PET-OMat-S (machine-learned potential) run on LaMnIn5 (P4/mmm, no. 123) (remark: without LO-TO splitting) finished: maximum zone-center phonon frequency (no LO-TO splitting) = 188 cm⁻¹
HISS run on Rb3MnCl5 (I4/mcm, no. 140) (remark: without LO-TO splitting) finished: maximum zone-center phonon frequency (no LO-TO splitting) = 316 cm⁻¹
PET-OMAD-S (machine-learned potential) run on CuIn3Sb2S2 (P-4m2, no. 115) (remark: without LO-TO splitting) finished: maximum zone-center phonon frequency (no LO-TO splitting) = 265 cm⁻¹
hybrid DFT (HSE06) run on Ca2MgAuN (P4/mmm) (remark: without LO-TO splitting) finished: maximum zone-center phonon frequency (no LO-TO splitting) = 514 cm⁻¹
PET-MAD-S 1.6 (machine-learned potential) run on Sc6PSb5 (C2/m, no. 12) (remark: without LO-TO splitting) finished: maximum zone-center phonon frequency (no LO-TO splitting) = 263 cm⁻¹
vdW-DF2 run on ZnBr3 (C2, no. 5) (remark: doubtful: it relaxed to a cell whose proportions differ from the given one's by over 8%; without LO-TO splitting) finished: maximum zone-center phonon frequency (no LO-TO splitting) = 194 cm⁻¹
DFT (PBEsol) run on Au2AlGaSe4 (I-4) (remark: without LO-TO splitting) finished: maximum zone-center phonon frequency (no LO-TO splitting) = 331 cm⁻¹
hybrid DFT (HSE06) run on AuRh7 (Fm-3m) (remark: without LO-TO splitting) finished: maximum zone-center phonon frequency (no LO-TO splitting) = 242 cm⁻¹
DFT (PBEsol) run on CoCu4Ag4 (I4/mmm) (remark: not the ground state; without LO-TO splitting) finished: maximum zone-center phonon frequency (no LO-TO splitting) = 218 cm⁻¹
DFT (PBEsol) run on TiFe2Ga (P4/mmm, no. 123) (remark: without LO-TO splitting) finished: maximum zone-center phonon frequency (no LO-TO splitting) = 311 cm⁻¹
DFT (PBEsol) run on Ag2AuIn (P4/mmm) (remark: without LO-TO splitting) finished: maximum zone-center phonon frequency (no LO-TO splitting) = 164 cm⁻¹
DFT (PBEsol) run on Na2PbHfSe4 (P2/m, no. 10) (remark: without LO-TO splitting) finished: maximum zone-center phonon frequency (no LO-TO splitting) = 191 cm⁻¹